According to PBE, Mn3Te4 (space group #166) has a total magnetic moment per atom of 0.7 μB per atom. At the PBEsol level, V3MoO6 (space group R3) (+2.4% biaxial strain in the (0001) plane) (remark: doubtful: it relaxed to a cell whose proportions differ from the given one's by over 8%) shows a total magnetic moment per atom of 0.3 μB per atom. At the PBEsol level, Fe2TiO5 (space group Cmcm) shows a total magnetic moment per atom of 0.0 μB per atom. At the PBE+D3(BJ) level, Mo2WVS8 (space group #187) shows a total magnetic moment per atom of 0.1 μB per atom.